Simulation summary

Task: estimate the r2SCAN+rVV10 shifted to the HSE06 gap result for monoclinic YS2H2Cl (No. 11).
Answer: long-wavelength refractive index 2.04, high-frequency dielectric constant 4.17, index of refraction at 589 nm 2.10, static electronic birefringence 0.042, birefringence (λ = 589 nm) 0.056 and V-number 24

Task: estimate the r2SCAN+U shifted to the HSE06 gap result for tetragonal UCs2I5Cl (No. 107).
Answer: long-wavelength refractive index 1.87, high-frequency dielectric constant 3.51, index of refraction at 589 nm 1.94, static electronic birefringence 0.026, birefringence (λ = 589 nm) 0.031 and direct absorption onset at α = 1 μm⁻¹ 2.78 eV

Q: What does r2SCAN shifted to the HSE06 gap+SOC give for orthorhombic TaURbO6 (No. 74)?
A: The long-wavelength refractive index is 1.97, the high-frequency dielectric constant is 3.88, the index of refraction at 589 nm is 2.03, the static electronic birefringence is 0.025, the birefringence (λ = 589 nm) is 0.029 and the V-number is 21.

Task: estimate the r2SCAN+U+rVV10 shifted to the HSE06 gap result for Tl2Hg2NiCl8 (P-1).
Answer: long-wavelength refractive index 2.00, high-frequency dielectric constant 4.00, index of refraction at 589 nm 2.06, static electronic birefringence 0.187, birefringence (λ = 589 nm) 0.207 and V-number 24

Q: What does r2SCAN+rVV10 shifted to the HSE06 gap give for monoclinic PrBr2Cl (No. 11)?
A: The long-wavelength refractive index is 2.03, the high-frequency dielectric constant is 4.12, the index of refraction at 589 nm is 2.08, the static electronic birefringence is 0.059, the birefringence (λ = 589 nm) is 0.065 and the V-number is 27.

Q: What does r2SCAN+rVV10 shifted to the HSE06 gap give for tetragonal MgLiFrSe2 (No. 119)?
A: The long-wavelength refractive index is 2.08, the high-frequency dielectric constant is 4.31, the index of refraction at 589 nm is 2.16, the static electronic birefringence is 0.012, the birefringence (λ = 589 nm) is 0.013 and the V-number is 18.

Q: What does r2SCAN+U+rVV10 shifted to the HSE06 gap give for monoclinic FeCuKCl5 (No. 15)?
A: The long-wavelength refractive index is 2.21, the high-frequency dielectric constant is 4.90, the index of refraction at 589 nm is 1.64, the static electronic birefringence is 0.748, the birefringence (λ = 589 nm) is 0.437 and the direct absorption onset at α = 1 μm⁻¹ is 0.94 eV.

Q: What does r2SCAN shifted to the HSE06 gap give for tetragonal HfMn2Se4 (No. 91)?
A: The long-wavelength refractive index is 2.82, the high-frequency dielectric constant is 7.94, the index of refraction at 589 nm is 3.30, the static electronic birefringence is 0.011, the birefringence (λ = 589 nm) is 0.016 and the direct absorption onset at α = 1 μm⁻¹ is 1.95 eV.

Q: What does r2SCAN shifted to the HSE06 gap+SOC give for tetragonal Ga2ZnTe4 (No. 121)?
A: The long-wavelength refractive index is 3.02, the high-frequency dielectric constant is 9.13, the index of refraction at 589 nm is 3.51, the static electronic birefringence is 0.033, the birefringence (λ = 589 nm) is 0.056 and the direct absorption onset at α = 1 μm⁻¹ is 1.28 eV.

Task: estimate the r2SCAN shifted to the HSE06 gap result for LaAgZnF6 (P42nm).
Answer: long-wavelength refractive index 1.53, high-frequency dielectric constant 2.35, index of refraction at 589 nm 1.55, static electronic birefringence 0.030, birefringence (λ = 589 nm) 0.031 and V-number 67

Q: What does r2SCAN+rVV10 shifted to the HSE06 gap give for rhombohedral In7Te10 (No. 155)?
A: The long-wavelength refractive index is 2.92, the high-frequency dielectric constant is 8.52, the index of refraction at 589 nm is 3.45, the static electronic birefringence is 0.024, the birefringence (λ = 589 nm) is 0.002 and the direct absorption onset at α = 1 μm⁻¹ is 1.81 eV.

Q: What does r2SCAN+rVV10 shifted to the HSE06 gap give for trigonal RuMgKCl6 (No. 149)?
A: The long-wavelength refractive index is 1.79, the high-frequency dielectric constant is 3.20, the index of refraction at 589 nm is 1.86, the static electronic birefringence is 0.041, the birefringence (λ = 589 nm) is 0.091 and the direct absorption onset at α = 1 μm⁻¹ is 2.20 eV.

Q: What does r2SCAN shifted to the HSE06 gap give for trigonal IrSrTeO6 (No. 163)?
A: The long-wavelength refractive index is 2.16, the high-frequency dielectric constant is 4.68, the index of refraction at 589 nm is 2.02, the static electronic birefringence is 0.391, the birefringence (λ = 589 nm) is 0.418 and the direct absorption onset at α = 1 μm⁻¹ is 1.81 eV.

Q: What does r2SCAN shifted to the HSE06 gap give for triclinic HgLaRb2F8 (No. 2)?
A: The long-wavelength refractive index is 1.62, the high-frequency dielectric constant is 2.61, the index of refraction at 589 nm is 1.68, the static electronic birefringence is 0.209, the birefringence (λ = 589 nm) is 0.276 and the direct absorption onset at α = 1 μm⁻¹ is 2.58 eV.

Task: estimate the r2SCAN+rVV10 shifted to the HSE06 gap result for monoclinic ScTl2NaCl6 (No. 14).
Answer: long-wavelength refractive index 1.90, high-frequency dielectric constant 3.60, index of refraction at 589 nm 1.94, static electronic birefringence 0.007, birefringence (λ = 589 nm) 0.008 and V-number 28

Q: What does r2SCAN shifted to the HSE06 gap give for Ag3BeF5 (I4/mcm)?
A: The long-wavelength refractive index is 1.71, the high-frequency dielectric constant is 2.92, the index of refraction at 589 nm is 1.74, the static electronic birefringence is 0.028, the birefringence (λ = 589 nm) is 0.034 and the direct absorption onset at α = 1 μm⁻¹ is 3.72 eV.

Q: What does r2SCAN shifted to the HSE06 gap+SOC give for monoclinic Pb2Cd2KCs3 (No. 6)?
A: The long-wavelength refractive index is 3.45, the high-frequency dielectric constant is 11.9, the index of refraction at 589 nm is 3.03, the static electronic birefringence is 0.774, the birefringence (λ = 589 nm) is 0.959 and the direct absorption onset at α = 1 μm⁻¹ is 0.73 eV.

Task: estimate the r2SCAN shifted to the HSE06 gap result for rhombohedral TcSc3Na4O8 (No. 166).
Answer: long-wavelength refractive index 1.98, high-frequency dielectric constant 3.92, index of refraction at 589 nm 2.42, static electronic birefringence 0.249, birefringence (λ = 589 nm) 1.285 and direct absorption onset at α = 1 μm⁻¹ 2.01 eV

Q: What does r2SCAN shifted to the HSE06 gap give for NaCa3SbO6 (R-3c)?
A: The long-wavelength refractive index is 1.80, the high-frequency dielectric constant is 3.26, the index of refraction at 589 nm is 1.83, the static electronic birefringence is 0.015, the birefringence (λ = 589 nm) is 0.016 and the V-number is 46.

Q: What does r2SCAN+U shifted to the HSE06 gap give for trigonal VZnCaF6 (No. 163)?
A: The long-wavelength refractive index is 1.49, the high-frequency dielectric constant is 2.21, the index of refraction at 589 nm is 1.50, the static electronic birefringence is 0.013, the birefringence (λ = 589 nm) is 0.013 and the V-number is 74.

Q: What does r2SCAN+rVV10 shifted to the HSE06 gap give for NH4Cl·NH3 (Pca21)?
A: The long-wavelength refractive index is 1.43, the high-frequency dielectric constant is 2.05, the index of refraction at 589 nm is 1.44, the static electronic birefringence is 0.003, the birefringence (λ = 589 nm) is 0.003 and the V-number is 52.

Q: What does r2SCAN+U shifted to the HSE06 gap give for monoclinic TiFe2O4 (No. 4)?
A: The long-wavelength refractive index is 2.30, the high-frequency dielectric constant is 5.28, the index of refraction at 589 nm is 2.47, the static electronic birefringence is 0.053, the birefringence (λ = 589 nm) is 0.064 and the direct absorption onset at α = 1 μm⁻¹ is 2.30 eV.

Task: estimate the r2SCAN+U shifted to the HSE06 gap result for MgMnVO4 (C2221).
Answer: long-wavelength refractive index 2.15, high-frequency dielectric constant 4.64, index of refraction at 589 nm 2.29, static electronic birefringence 0.263, birefringence (λ = 589 nm) 0.377 and direct absorption onset at α = 1 μm⁻¹ 2.68 eV

Q: What does r2SCAN shifted to the HSE06 gap give for Na3YPu2S6 (C2/m)?
A: The long-wavelength refractive index is 2.20, the high-frequency dielectric constant is 4.85, the index of refraction at 589 nm is 2.32, the static electronic birefringence is 0.217, the birefringence (λ = 589 nm) is 0.308 and the direct absorption onset at α = 1 μm⁻¹ is 2.66 eV.